DFT results

Task: estimate the SG4 result for the (001) surface plane of Zn2YGe2 in #63 (7.9 Å film) (remark: doubtful: it includes the strain energy of another functional's geometry).
Answer: surface energy 1.20 J m-2

Task: estimate the mBEEF result for the (11-20) surface plane of NiAs-type TiS (11.2 Å film).
Answer: workfunction 3.86 eV

Task: estimate the DFT (r2SCAN) result for Ta8B3P in P422.
Answer: formation energy from the elements -0.63 eV per atom

Q: What does DFT (r2SCAN) give for Cu-site Co (next to 6 Cu, 3 Ni and 3 Pt) in Cu4Ni2Pt in #160 (6.25% Co)?
A: The D(E) averaged from about 0.4 eV below to about 0.4 eV above E_F is 0.709 states/eV per atom, the spin polarization P close to the Fermi level is -42.91 %, the cell spin magnetic moment is 4.966 μB and the highest spin moment of any atom is 2.002 μB.